Mo4GeC2As (P-6m2) by PBEsol+DMFT => largest persistent d-electron local moment in the paramagnet 0.146 μB, largest instantaneous d-shell moment m_inst 1.753 μB, QP mass enhancement 1.117
In₂HfC (P6₃/mmc, no. 194) by r2SCAN+SOC => density of states within about 0.2 eV of the Fermi energy 0.816 states/eV per atom
YNiGe₂ (Cmcm, no. 63), +3% biaxial strain in the (010) plane by r2SCAN meta-GGA => average volume per atom 18.1 Å^3/atom
KBiF₆ (R3̄, no. 148) by N12 => elastic constant C33 20.76 GPa, elastic constant C44 5.36 GPa, Poisson's ratio νH in the Hill approximation 0.305, longitudinal sound velocity vl (polycrystalline) 2.161 km/s, polycrystalline transverse sound velocity 1.145 km/s, θD from the mean sound velocity 149.8 K